Calculated properties

Compound & System & Theory & Remark & Local spin population from Voronoi analysis [electrons] \\
\hline
m-hafnium oxide & (W_Hf–Ca_Hf) defect complex, charge +1, spin 1/2, about C1 symmetry, nucleus: Hf with 7 O at 2.04 to 2.23 Å, 2.22 Å from the atom with the most spin & PBEsol on HSE06 geometries & this charge is never the stable one & -0.010 \\